Calculated properties

| formula | system | theory | remark | ΔE‡ relative to the separated reactants [eV] | ETS − EIS, with the adsorbed state as initial state (IS) [eV] | reaction energy from the separated reactants to the separated products [eV] |
|---|---|---|---|---|---|---|
| a-SiO2 with an OH site density of 4.1 sites/nm² | reaction [C2H3O2]* + HfI4 → I* + [C2H3O2]HfI3 at a full inhibitor layer of acetic acid (bound by AcOH + OH* → C2H3O2* + H2O; 3.4 per nm²), less one molecule per cell,, surface cell area 1.45 nm² | HSE06-D3(BJ)//r2SCAN+rVV10 | not checked against measurements; one patch of a glass that a learned potential made; the slab has a lower form | 0.14 | 1.72 | 0.23 |